Computed values

[transition-state theory on rev-vdW-DF2//r2SCAN+rVV10 (no better than guessing on published processes)] clean (0001) surface of ruthenium in comparison with amorphous SiO2 bearing 4.1 OH per square nanometer, initial uptake of MoCl5 after the inhibitor (dimethylamino)trimethylsilane (100 Pa; a full layer wherever it stays), partial pressure of the precursor: 10 Pa (remark: this method missed its lab check on sticking probabilities; first steps on ideal surfaces, not a film's selectivity; one patch of a glass that a learned potential made; the slab has a lower form; this approach missed its lab check on selectivity; uptake on Ru(0001) may be too high): orders of magnitude by which uptake on Ru(0001) is faster than on SiO2 at 250 °C = 17.3